First-principles data

r2SCAN gives BaY2ZnO5 (Pnma) a s11(0 K) of 5.29 1/TPa, a s22(0 K) of 3.76 1/TPa, a s33(0 K) of 6.06 1/TPa, a s12(0 K) of -0.72 1/TPa, a s13(0 K) of -2.23 1/TPa and a s23(0 K) of -0.88 1/TPa.
r2SCAN+rVV10 predicts that hexagonal Ge2Sb2Te5 has a combined compliance S11 + S12 (0 K) of 12.8 1/TPa, a s13(0 K) of -7.34 1/TPa and a s33(0 K) of 37.9 1/TPa.
r2SCAN predicts that InGaN2 (Pmc21) has a s11(0 K) of 4.66 1/TPa, a s22(0 K) of 4.59 1/TPa, a s33(0 K) of 3.92 1/TPa, a s12(0 K) of -1.57 1/TPa, a s13(0 K) of -0.86 1/TPa and a s23(0 K) of -1.04 1/TPa.
r2SCAN gives AgTi2(PO4)3 (R-3c) a combined compliance S11 + S12 (0 K) of 4.39 1/TPa, a s13(0 K) of -2.27 1/TPa and a s33(0 K) of 7.55 1/TPa.
r2SCAN predicts that tetragonal Nb5Pd4P4 (I4/m, no. 87) has a combined compliance S11 + S12 (0 K) of 4.10 1/TPa, a s13(0 K) of -2.11 1/TPa and a s33(0 K) of 5.35 1/TPa.
r2SCAN predicts that CaAl2O(BO3)2 (R-3c) has a combined compliance S11 + S12 (0 K) of 4.46 1/TPa, a s13(0 K) of -1.82 1/TPa and a s33(0 K) of 7.76 1/TPa.
r2SCAN predicts that ε-Cu3Sn (Pmmn, no. 59) has a s11(0 K) of 8.26 1/TPa, a s22(0 K) of 8.63 1/TPa, a s33(0 K) of 11.5 1/TPa, a s12(0 K) of -2.25 1/TPa, a s13(0 K) of -4.28 1/TPa and a s23(0 K) of -3.50 1/TPa.
r2SCAN gives BaNb7O9 (P4/mmm) a combined compliance S11 + S12 (0 K) of 1.96 1/TPa, a s13(0 K) of -0.57 1/TPa and a s33(0 K) of 3.16 1/TPa.
r2SCAN+rVV10 gives Zn2TeSe (I-42d) a combined compliance S11 + S12 (0 K) of 13.7 1/TPa, a s13(0 K) of -7.95 1/TPa and a s33(0 K) of 21.5 1/TPa.
r2SCAN predicts that hexagonal Ti5Ge3 (P63/mcm, no. 193) has a combined compliance S11 + S12 (0 K) of 2.75 1/TPa, a s13(0 K) of -0.52 1/TPa and a s33(0 K) of 3.95 1/TPa.
r2SCAN gives orthorhombic MgHf2O5 (Cmcm, no. 63) a s11(0 K) of 4.48 1/TPa, a s22(0 K) of 4.73 1/TPa, a s33(0 K) of 4.51 1/TPa, a s12(0 K) of -1.84 1/TPa, a s13(0 K) of -0.85 1/TPa and a s23(0 K) of -0.97 1/TPa.
r2SCAN predicts that orthorhombic YGe3 (Cmcm, no. 63) has a s11(0 K) of 8.82 1/TPa, a s22(0 K) of 7.75 1/TPa, a s33(0 K) of 7.40 1/TPa, a s12(0 K) of -1.86 1/TPa, a s13(0 K) of -2.21 1/TPa and a s23(0 K) of -1.58 1/TPa.
r2SCAN predicts that Nb2SnC MAX phase (P63/mmc) has a combined compliance S11 + S12 (0 K) of 4.52 1/TPa, a s13(0 K) of -2.27 1/TPa and a s33(0 K) of 6.06 1/TPa.
r2SCAN+rVV10 predicts that Sr2Bi (I4/mmm) has a combined compliance S11 + S12 (0 K) of 17.7 1/TPa, a s13(0 K) of -3.19 1/TPa and a s33(0 K) of 14.2 1/TPa.
r2SCAN gives 4H-Ge (P63/mmc) a combined compliance S11 + S12 (0 K) of 5.62 1/TPa, a s13(0 K) of -0.80 1/TPa and a s33(0 K) of 6.33 1/TPa.
r2SCAN predicts that BaGa4O7 (P63/m) has a combined compliance S11 + S12 (0 K) of 3.17 1/TPa, a s13(0 K) of -0.94 1/TPa and a s33(0 K) of 4.27 1/TPa.
r2SCAN gives orthorhombic PbZrO3 (Pbam, no. 55) a s11(0 K) of 6.90 1/TPa, a s22(0 K) of 5.07 1/TPa, a s33(0 K) of 5.35 1/TPa, a s12(0 K) of -1.64 1/TPa, a s13(0 K) of -1.21 1/TPa and a s23(0 K) of -1.64 1/TPa.
r2SCAN predicts that tetragonal SrRu2P2 (I4/mmm, no. 139) has a combined compliance S11 + S12 (0 K) of 3.67 1/TPa, a s13(0 K) of -2.14 1/TPa and a s33(0 K) of 13.4 1/TPa.
r2SCAN gives C14 Laves phase MgZn2 a combined compliance S11 + S12 (0 K) of 5.80 1/TPa, a s13(0 K) of -1.16 1/TPa and a s33(0 K) of 6.76 1/TPa.
r2SCAN gives epsilon-Ni3N a combined compliance S11 + S12 (0 K) of 3.61 1/TPa, a s13(0 K) of -2.06 1/TPa and a s33(0 K) of 5.73 1/TPa.
r2SCAN predicts that tetragonal CuAl3P2Se2 (P-4m2, no. 115) has a combined compliance S11 + S12 (0 K) of 8.87 1/TPa, a s13(0 K) of -4.86 1/TPa and a s33(0 K) of 14.3 1/TPa.
r2SCAN predicts that tetragonal SiO2 (I-42d, no. 122) has a combined compliance S11 + S12 (0 K) of 23.6 1/TPa, a s13(0 K) of -4.13 1/TPa and a s33(0 K) of 12.3 1/TPa.
r2SCAN predicts that L10 FePt (P4/mmm) has a combined compliance S11 + S12 (0 K) of 3.45 1/TPa, a s13(0 K) of -1.86 1/TPa and a s33(0 K) of 5.22 1/TPa.
r2SCAN gives rhombohedral Y3ScO6 (R-3, no. 148) a combined compliance S11 + S12 (0 K) of 4.48 1/TPa, a s13(0 K) of -2.56 1/TPa and a s33(0 K) of 7.84 1/TPa.